HSE06 hybrid DFT run on RhCu3Ga3 (P63/m), (0001) surface, 6.2 Å film (remark: doubtful) finished: average DOS within approximately ±0.2 eV of the Fermi level = 0.263 states/eV per atom
r2SCAN meta-GGA run on Ca7Pd2Au2 (No. 44), (010) facet, 22.9 Å slab finished: average DOS within approximately ±0.2 eV of the Fermi level = 0.523 states/eV per atom
WC run on RuNi2Cu2 (No. 166) finished: average DOS within approximately ±0.2 eV of the Fermi level = 0.898 states/eV per atom
rVV10 run on Nb2WS4Se2 (No. 8), 2D sheet, 1 layer thick finished: average DOS within approximately ±0.2 eV of the Fermi level = 0.716 states/eV per atom
rev-vdW-DF2 run on CaNbRh2 (No. 123), (110) facet, 4.4 Å slab finished: average DOS within approximately ±0.2 eV of the Fermi level = 0.861 states/eV per atom
HSE06 hybrid DFT run on Sr2Ag2In (C2/c) finished: average DOS within approximately ±0.2 eV of the Fermi level = 0.536 states/eV per atom
DFT-LDA run on PtAl4Ge (No. 123), (101) facet, 13.8 Å slab finished: average DOS within approximately ±0.2 eV of the Fermi level = 0.235 states/eV per atom
r2SCAN meta-GGA run on HfCu2In, film, in (110) orientation,, thickness ≈ 9 Å, Ni substituted for the outermost Cu finished: average DOS within approximately ±0.2 eV of the Fermi level = 0.570 states/eV per atom
GGA-PBEsol run on NaPrS2 (No. 166) finished: average DOS within approximately ±0.2 eV of the Fermi level = 1.986 states/eV per atom, average electron speed at the Fermi level = 0.465 10⁵ m/s, spin polarisation in the vicinity of the Fermi level = 100 %, highest spin moment of any atom = 1.899 Bohr magnetons
GGA-PBEsol run on CoPtCu4 (No. 164) finished: average DOS within approximately ±0.2 eV of the Fermi level = 0.586 states/eV per atom, spin polarisation in the vicinity of the Fermi level = -43.11 %, highest spin moment of any atom = 1.595 Bohr magnetons
r2SCAN meta-GGA run on YHf5N6 (No. 12), (010) facet, 14.5 Å slab (remark: doubtful) finished: average DOS within approximately ±0.2 eV of the Fermi level = 0.353 states/eV per atom
r2SCAN meta-GGA run on ScZrIn, film, in (100) orientation,, thickness ≈ 8 Å finished: average DOS within approximately ±0.2 eV of the Fermi level = 1.004 states/eV per atom